Calculations on substitutional potassium on the nickel site (KNi) in nickel monoaluminide in Pm$\bar{3}$m (rich limits set by the pure elements or spontaneous vacancies, ignoring other compounds) with optB86b-vdW on r²SCAN geometries (remark: not checked against measurements; may not be converged with the cell's size) yield a dissolution energy of K from bulk K (Ni-rich) of 6.39 eV and a dissolution energy of K from bulk K (Al-rich) of 5.32 eV.
Calculations on one Ne atom in amorphous MgAl2O4 (at one cell's lowest site, centred 2.33 Å from the nearest atom of the undisturbed glass, closest contact Ne to O 2.49 Å) with r²SCAN on r²SCAN+rVV10 geometries (remark: not checked against measurements; a learned potential made the glass) yield a gas insertion energy E$_{ins}$ (w.r.t. the free gas, negative for binding) of 0.62 eV.
Calculations on one additional La atom in an amorphous borosilicate network with four B atoms per 15 Si atoms (charge +2, Fermi level at mid-gap, mean over cells' lowest sites) with HSE06 on r²SCAN geometries (remark: not checked against measurements; the glass is a bond-switching model) yield a dissolution energy with respect to a free La atom of -4.50 eV.
With RPBE on r²SCAN geometries, we obtain for Na on Zr's site in ZrC in Fm-3m (remark: not checked against measurements) a heat of solution of sodium (references: bulk Na and bulk Zr) of 6.94 eV.
With r2SCAN meta-GGA, we obtain for Mg on Ni's site in Ni3Si in Pm-3m (rich limits set by the pure elements or spontaneous vacancies, ignoring other compounds) (remark: not checked against measurements) a dissolution energy of Mg from bulk Mg (Ni-rich) of 0.88 eV and a dissolution energy of Mg from bulk Mg (Si-rich) of 0.30 eV.
Calculations on substitutional chromium on the silicon site (CrSi) in niobium disilicide in P6$_2$22 with RPBE on r²SCAN geometries (remark: not checked against measurements) yield a heat of solution of chromium (references: bulk Cr and bulk Si) of 1.86 eV.
With r2SCAN meta-GGA, we obtain for substitutional gold on the osmium site (AuOs) in OsAl in Pm$\bar{3}$m (rich limits set by the pure elements or spontaneous vacancies, ignoring other compounds) (remark: not checked against measurements) a dissolution energy of Au from bulk Au (Os-rich) of -0.27 eV and a dissolution energy of Au from bulk Au (Al-rich) of -1.15 eV.
Calculations on Fe interstitial in a-Si$_3$N$_4$ (charge -1, Fermi level at mid-gap, mean over cells' lowest sites) with DD-PBE0 on r²SCAN geometries (remark: not checked against measurements; a learned potential made the glass; the guest binds to a flaw of the glass in some cells) yield a dissolution energy with respect to a free Fe atom of -1.74 eV.
With PBEsol on r²SCAN geometries, we obtain for Ta interstitial in a-SiO$_2$ (charge +2, Fermi level at mid-gap, mean over cells' lowest sites) (remark: not checked against measurements; a learned potential made the glass) a heat of solution relative to bulk Ta of 4.58 eV and a dissolution energy with respect to a free Ta atom of -4.35 eV.
Calculations on substitutional beryllium on the carbon site (BeC) in Ti$_2$CN in I4$_1$/amd (an ordered alloy) with RPBE on r²SCAN geometries (remark: not checked against measurements) yield a defect formation energy of dissolved Be, carbon chemical potential from diamond, Be from its bulk of 3.00 eV.
Calculations on Rh interstitial in a-Nb$_2$O$_5$ (charge 0, mean over cells' lowest sites) with r2SCAN meta-GGA (remark: not checked against measurements; a learned potential made the glass; an electronic state is unsure; the glass settled further in some cells) yield a heat of solution relative to bulk Rh of 1.77 eV and a dissolution energy with respect to a free Rh atom of -3.64 eV.
Calculations on substitutional gold on the ruthenium site (AuRu) in RuTi in Pm$\bar{3}$m with optB86b-vdW on r²SCAN geometries (remark: not checked against measurements) yield a heat of solution of gold (references: bulk Au and bulk Ru) of 1.49 eV.
Calculations on one NH3 molecule in amorphous Si$_{40}$O$_{70}$ (SiOₓ, x = 1.75) (at one cell's lowest site, centred 2.49 Å from the nearest atom of the undisturbed glass, closest contact H to O 2.21 Å) with rev-vdW-DF2 on r²SCAN+rVV10 geometries (remark: not checked against measurements; the glass is a bond-switching model) yield a gas insertion energy E$_{ins}$ (w.r.t. the free gas, negative for binding) of -0.61 eV.
With optB86b-vdW on r²SCAN geometries, we obtain for Be on Si's site in TiSi2 in Cmcm (the lowest of the inequivalent sites, rich limits set by the pure elements or spontaneous vacancies, ignoring other compounds) (remark: not checked against measurements) a dissolution energy of Be from bulk Be (Ti-rich) of -0.85 eV and a dissolution energy of Be from bulk Be (Si-rich) of -0.01 eV.
Calculations on substitutional magnesium on the aluminum site (Mg$_{\mathrm{Al}}$) in vanadium aluminum carbide in P6$_3$/mmc with optB86b-vdW on r²SCAN geometries (remark: not checked against measurements) yield a heat of solution of magnesium (references: bulk Mg and bulk Al) of 1.13 eV.
With r²SCAN+rVV10 on r²SCAN geometries, we obtain for one Sc atom dissolved in the fluorosilicate dielectric (SiOF) with 7% F (charge +3, Fermi level at mid-gap, mean over cells' lowest sites) (remark: not checked against measurements; the glass is a bond-switching model) a heat of solution relative to bulk Sc of 1.79 eV and a dissolution energy with respect to a free Sc atom of -2.41 eV.
Calculations on Ru interstitial in a-Y$_2$O$_3$ (charge +4, Fermi level at mid-gap, mean over cells' lowest sites) with r²SCAN+rVV10 on r²SCAN geometries (remark: not checked against measurements; a learned potential made the glass; the glass settled further in some cells) yield a heat of solution relative to bulk Ru of 4.08 eV and a dissolution energy with respect to a free Ru atom of -2.59 eV.
With r2SCAN meta-GGA, we obtain for Co on Pd's site in Pd2Si in P-62m (the lowest of the inequivalent sites, rich limits set by the pure elements or spontaneous vacancies, ignoring other compounds) (remark: not checked against measurements) a dissolution energy of Co from bulk Co (Pd-rich) of 0.98 eV and a dissolution energy of Co from bulk Co (Si-rich) of -0.06 eV.
Calculations on an excess W atom in a SiC:H dielectric with 42% H (charge +2, Fermi level at mid-gap, mean over cells' lowest sites) with PBEsol on r²SCAN geometries (remark: not checked against measurements; the glass is a bond-switching model) yield a heat of solution relative to bulk W of 5.41 eV and a dissolution energy with respect to a free W atom of -3.74 eV.
Calculations on an extra Zn atom in amorphous Ta3N5 (charge +2, Fermi level at mid-gap, mean over cells' lowest sites) with PBEsol on r²SCAN geometries (remark: not checked against measurements; a learned potential made the glass) yield a heat of solution relative to bulk Zn of -1.58 eV and a dissolution energy with respect to a free Zn atom of -3.16 eV.
Calculations on substitutional yttrium on the molybdenum site (YMo) in molybdenum phosphide in P$\bar{6}$m2 with RPBE on r²SCAN geometries (remark: not checked against measurements) yield a heat of solution of yttrium (references: bulk Y and bulk Mo) of 0.52 eV.
With optB86b-vdW on r²SCAN geometries, we obtain for substitutional niobium on the aluminum site (NbAl) in Ni$_2$Al$_3$ in P$\bar{3}$m1 (the lowest of the inequivalent sites) (remark: not checked against measurements) a heat of solution of niobium (references: bulk Nb and bulk Al) of 1.71 eV.
With r2SCAN meta-GGA, we obtain for interstitial gold (Au$_{\mathrm{i}}$) in Ta$_4$N$_5$ in I4/m (remark: not checked against measurements; a lower, disordered structure isn't counted) a heat of solution of Au from bulk gold of 6.15 eV.
With RPBE on r²SCAN geometries, we obtain for substitutional titanium on the zirconium site (TiZr) in zirconium diboride in P6/mmm (remark: not checked against measurements; may not be converged with the cell's size) a heat of solution of titanium (references: bulk Ti and bulk Zr) of 0.28 eV.